C10H5ClO3 (space group P-1) by r2SCAN+rVV10 -> shortest C–H bond length 1.08 Å, shortest C–O bond length 1.22 Å, smallest carbon–carbon separation d_min 1.36 Å, shortest C–Cl bond length 1.72 Å
Tl4PbI6 (space group Pbam) by r2SCAN+rVV10 shifted to the HSE06 gap -> RI (long-wavelength limit) 2.53, optical dielectric constant 6.39, index of refraction n for 589 nm light 2.75, birefringence in the long-wavelength limit 0.023, birefringence (λ = 589 nm) 0.033, V_d 8.4
C14H10CdN12S2 (space group P21/c) by r2SCAN+rVV10 -> average atomic basin volume of cadmium from Bader analysis 15.7 Å^3, average atomic basin volume of carbon from Bader analysis 9.6 Å^3, average atomic basin volume of nitrogen from Bader analysis 14.6 Å^3, average atomic basin volume of hydrogen from Bader analysis 5.7 Å^3, average atomic basin volume of sulfur from Bader analysis 29.1 Å^3
Ti6IrAs2 (space group P-62m) by DFT-r2SCAN -> intraband plasma frequency 2.30 eV, root-mean-square Fermi velocity 2.27 ×10⁵ m/s, product of resistivity and mean free path 23.7 ×10⁻¹⁶ Ω m², minimum plasma frequency 1.51 eV, maximum plasma frequency 3.37 eV, ρλ product along the best axis 12.3 ×10⁻¹⁶ Ω m²
Ti5NbSn2 (space group P-4m2) by DFT-r2SCAN -> Ti 3d PDOS per atom integrated over occupied states 2.9, titanium 3d band centre (filled states only, Fermi level at zero) -1.33 eV, Nb 4d PDOS per atom integrated over occupied states 4.6, niobium 4d band centre (filled states only, Fermi level at zero) -1.60 eV, Sn 5s PDOS per atom integrated over occupied states 1.3, tin 5s band centre (filled states only, Fermi level at zero) -8.31 eV
Cs5OCl2F (space group Cmc21) by r2SCAN+rVV10 -> EFG tensor eigenvalue V_zz for O -1.22 ×10²¹ V/m², asymmetry parameter η of the O EFG tensor 0.23, magnitude of e²qQ/h at the O site 0.756 MHz, highest zero-field quadrupole resonance frequency of the O nuclei 0.225 MHz, EFG tensor eigenvalue V_zz for F 0.76 ×10²¹ V/m², asymmetry parameter η of the F EFG tensor 0.05
Mg3BiSb (space group P-1) by r2SCAN+rVV10 -> average Bader charge of Mg 1.55 e, average Bader charge of Bi -2.30 e, average Bader charge of Sb -2.34 e
Ca6HfS8 (space group Fm-3m) by DFT-HSE06 -> calculated bandgap energy 3.29 eV